DFT results

Calculations on the (11-20) surface of SnPbSTe (space group R3m) (4.4 Å film) with r2SCAN yield a specific surface energy of 0.15 J/m².
Calculations on the (100) surface of α-PbO2-type tin dioxide (film 7.2 angstroms in thickness) with MACE-MPA-0+D3(BJ) (machine-learned potential) yield a specific surface energy of 1.93 J/m².
With HSEsol, we obtain for a neutral strontium vacancy (V_Sr) in scheelite-type strontium molybdate (supercell size: 24 atoms) a theoretical maximum bandgap in the neighbourhood of the Fermi energy of 3.474 eV, a theoretical ε(lowest unoccupied) − ε(highest occupied) of 0.434 eV, a total spin magnetic moment of the cell of 2 μ_B and a maximum local spin moment of 0.520 μ_B.
With LDA, we obtain for the (11-20) surface of Zr2AlC MAX phase (film 4.9 angstroms in thickness) an average DOS within approximately ±0.2 eV of the Fermi level of 0.805 states/eV per atom.